Computed values

At the r²SCAN level, Pt₂NiGe in I4/mmm shows a ρ of 15.64 g/cm³, an E_hull (compound itself excluded from the hull) of 116 meV atom⁻¹, a cohesion energy of 5.19 eV atom⁻¹ and a density of states at the Fermi level of 0.49 per eV per atom.

At the r²SCAN level, Nb₁₁W₅ in Pm3̄m shows a ρ of 11.70 g/cm³, an E_hull (compound itself excluded from the hull) of 18 meV atom⁻¹, a cohesion energy of 6.93 eV atom⁻¹ and a density of states at the Fermi level of 1.00 per eV per atom.

At the r²SCAN level, YGa₃N₄ in Cm shows a ρ of 5.66 g/cm³ and an E_hull (compound itself excluded from the hull) of 220 meV atom⁻¹.

At the r²SCAN level, LaAu₃Ge₂ in C2/m shows a ρ of 11.65 g/cm³, an E_hull (compound itself excluded from the hull) of 15 meV atom⁻¹, a cohesion energy of 4.19 eV atom⁻¹ and a density of states at the Fermi level of 0.28 per eV per atom.

According to r2SCAN+rVV10, Ga2AlAsTe3 in Cm has a ρ of 5.21 g/cm³, an E_hull (compound itself excluded from the hull) of 23 meV atom⁻¹ and a cohesion energy of 3.34 eV atom⁻¹.

At the r2SCAN+rVV10 level, Tl₂Cu₂GeSe₄ in Fmm2 shows a ρ of 7.29 g/cm³, an E_hull (compound itself excluded from the hull) of 23 meV atom⁻¹ and a cohesion energy of 3.42 eV atom⁻¹.

At the r2SCAN+rVV10 level, ZnSc₂Se₄ spinel shows a ρ of 4.76 g/cm³, an E_hull (compound itself excluded from the hull) of 14 meV atom⁻¹ and a cohesion energy of 4.62 eV atom⁻¹.

According to r2SCAN+rVV10, CuMg2AlSe4 in I-42m has a ρ of 4.00 g/cm³, an E_hull (compound itself excluded from the hull) of 29 meV atom⁻¹ and a cohesion energy of 3.87 eV atom⁻¹.

According to r²SCAN, Zr16CrAs15 in Im-3m has a ρ of 6.71 g/cm³, an E_hull (compound itself excluded from the hull) of 123 meV atom⁻¹, a cohesion energy of 5.45 eV atom⁻¹ and a density of states at the Fermi level of 0.48 per eV per atom.

At the r2SCAN+rVV10 level, NaCSO₃F₃ in R3̄ shows a ρ of 2.35 g/cm³, an E_hull (compound itself excluded from the hull) of 133 meV atom⁻¹ and a cohesion energy of 4.32 eV atom⁻¹.

At the r2SCAN+U+rVV10 level, Ca₂Mn₃O₈ in C2/m shows a ρ of 4.17 g/cm³ and an E_hull (compound itself excluded from the hull) of -34 meV atom⁻¹.

At the r²SCAN level, aluminum tantalate in P2/c shows a ρ of 7.50 g/cm³, an E_hull (compound itself excluded from the hull) of 9 meV atom⁻¹ and a cohesion energy of 7.02 eV atom⁻¹. As measured, AlTaO4 (alumotantite, Pbcn) has a density of 7.47 g/cm³.

According to r²SCAN, Pt₉Ag₁₇Hg in R3m has a ρ of 14.18 g/cm³, an E_hull (compound itself excluded from the hull) of 11 meV atom⁻¹, a cohesion energy of 3.77 eV atom⁻¹ and a density of states at the Fermi level of 0.37 per eV per atom.

At the r2SCANh level, Sr₁₅PbGe₁₆O₄₈ in Fm3̄m shows a ρ of 6.57 g/cm³ and an E_hull (compound itself excluded from the hull) of 87 meV atom⁻¹.

At the r²SCAN level, Sr₄Zn₃Ga in Pmm2 shows a ρ of 4.10 g/cm³, an E_hull (compound itself excluded from the hull) of 14 meV atom⁻¹, a cohesion energy of 2.07 eV atom⁻¹ and a density of states at the Fermi level of 0.70 per eV per atom.

According to r2SCAN+rVV10, SrCuBi in P6₃/mmc has a ρ of 7.34 g/cm³, an E_hull (compound itself excluded from the hull) of 40 meV atom⁻¹, a cohesion energy of 3.51 eV atom⁻¹ and a density of states at the Fermi level of 0.01 per eV per atom.

At the r²SCAN level, Li2Sr2Nb3O10 in I4/mmm shows a ρ of 5.03 g/cm³, an E_hull (compound itself excluded from the hull) of 10 meV atom⁻¹, a cohesion energy of 6.19 eV atom⁻¹ and a density of states at the Fermi level of 0.18 per eV per atom.

At the r²SCAN level, LaAgO₂ in R3̄m shows a ρ of 5.95 g/cm³, an E_hull (compound itself excluded from the hull) of 23 meV atom⁻¹ and a cohesion energy of 5.49 eV atom⁻¹.

According to r2SCAN+rVV10, KAg₂SbS₄ in P3₂21 has a ρ of 4.08 g/cm³, an E_hull (compound itself excluded from the hull) of 14 meV atom⁻¹ and a cohesion energy of 3.26 eV atom⁻¹.

At the r²SCAN level, Ni₄PdPt₃ in P4/mmm shows a ρ of 14.73 g/cm³, an E_hull (compound itself excluded from the hull) of 14 meV atom⁻¹, a cohesion energy of 5.06 eV atom⁻¹ and a density of states at the Fermi level of 1.08 per eV per atom.

At the r²SCAN level, MgGa2O4 in P4122 shows a ρ of 5.35 g/cm³, an E_hull (compound itself excluded from the hull) of -53 meV atom⁻¹ and a cohesion energy of 5.07 eV atom⁻¹. Measurements on MgGa2O4 (inverse spinel, Fd-3m) find a density of 5.33 g/cm³.

According to r2SCAN+rVV10, sodium metasilicate in Cmc2₁ has a ρ of 2.68 g/cm³, an E_hull (compound itself excluded from the hull) of -47 meV atom⁻¹ and a cohesion energy of 5.19 eV atom⁻¹. Measurements on it find a density of 2.614 g/cm³.

According to r²SCAN, magnesium plumbide in Pnma has a ρ of 5.76 g/cm³, an E_hull (compound itself excluded from the hull) of 66 meV atom⁻¹, a cohesion energy of 2.19 eV atom⁻¹ and a density of states at the Fermi level of 0.23 per eV per atom. When Mg2Pb (antifluorite, Fm-3m) is measured, the density is 5.1 g/cm³.

At the HSE06+D3 level, RuW₇S₁₆ in Cm shows a ρ of 7.84 g/cm³ and an E_hull (compound itself excluded from the hull) of 113 meV atom⁻¹.